Simulation summary

According to HSE06 hybrid DFT, interstitial H at the interface between SiO₂ and Si₀.₇₅Ge₀.₂₅(001) strained to the Si lattice (6.8 Å from interface 2 toward the Si₀.₇₅Ge₀.₂₅ bulk, bonded to 1 Ge and 1 Si when q = +1, to 1 Si when q = -1) (remark: one site in one model; shallow levels aren't counted; its depth differs with its charge) has a q(E_F = E_VBM), Si₀.₇₅Ge₀.₂₅ of 1 e and a favored charge state under n-type-limit conditions, E_F = E_C of Si₀.₇₅Ge₀.₂₅ of -1 e.
At the TASK level, In on Si's site near the interface of HfO2/SiO2 on Si0.75Ge0.25(001) strained to Si (3.0 Å inside Si₀.₇₅Ge₀.₂₅ from interface 1, the top Si₀.₇₅Ge₀.₂₅ (001) surface capped by SiO₂) (remark: one site in one model; shallow levels aren't counted) shows a q(E_F = E_VBM), Si₀.₇₅Ge₀.₂₅ of 0.00 e and a favored charge state under n-type-limit conditions, E_F = E_C of Si₀.₇₅Ge₀.₂₅ of -1 e.
According to HSE06 hybrid DFT, V_Ge near the interface of a pseudomorphic Si₀.₇₅Ge₀.₂₅ epilayer on Si(001) (2.1 Å inside the Si₀.₇₅Ge₀.₂₅ layer from interface no. 1, 4-fold Si coordination) (remark: one site in one model; shallow levels aren't counted; a nearby site is lower; a lower state of another sort isn't counted) has a q(E_F = E_VBM), Si₀.₇₅Ge₀.₂₅ of 0.00 e and a favored charge state under n-type-limit conditions, E_F = E_C of Si₀.₇₅Ge₀.₂₅ of -2 e.